When KInTe2 (I4/mcm) is calculated with HSE06 hybrid DFT, the calculated smallest direct gap is 2.026 eV.
We ran WC on S at the N position (S_{N}) (site 5 of 6) in GaAl2N3 (P3m1) (1 in 24) (remark: doubtful: it includes the strain energy of another functional's geometry) and found that its substitution energy is 3.55 eV.
We ran DFT-LDA on a neutral vacant N site (Va_{N}) (next to 4 Sc and 2 Y) in YScN2 (Pmmn) (32-atom cell, from the pure elements) and found that its defect formation energy is 3.85 eV.
We ran GGA-PBEsol on a neutral Ru-on-Al antisite (Ru_{Al}) in B2 ruthenium aluminide (32-atom cell, Ru-rich) and found that its defect formation energy is 1.21 eV.
As measured, AlN (P63mc) has an ionisation energy of 9.5 eV (air-exposed epitaxial film, unchanged after sputter and anneal, synchrotron ARUPS). We ran PBE0@PBE on the (10-10) wurtzite aluminum nitride surface (5.4 Å film) and found that its ionization potential is 7.00 eV.
We ran GGA-PBEsol on Zr3CN (R-3) (remark: without LO-TO splitting) and found that its top optical phonon is 574 cm⁻¹.
We ran HSE03 on TiGeSi2O8 (C2) and found that its calculated band gap is 6.00 eV.
When the (010) Sr2CN2Cl2 surface (C2/m) (10.6 Å film) is calculated with r²SCAN+D4 (remark: doubtful: it includes the strain energy of another functional's geometry), the surface energy is 0.55 J/m².
Experimentally, Pd (Fm-3m) has a bulk modulus of 195 GPa (corrected for zero-point effects). We ran GGA-PBE on Pd (Fm-3m) and found that its bulk modulus is 169 GPa.
When a nanosheet of HfSeTe (P3m1) (2 layers) is calculated with DFT-LDA (remark: doubtful), the work function is 5.12 eV.
We ran GGA-PBE on W2MoSi6 (Fmmm) and found that its density of states within about 0.4 eV of the Fermi level is 0.128 states/eV per atom.
We ran GGA-PBE on the (110) γ''-iron mononitride surface (9.0 Å film) (remark: doubtful) and found that its mean distance to the nearest neighbour is 1.805 Å, its distance between the film's outermost nuclei is 7.650 Å and its shortest distance between two atoms is 1.762 Å.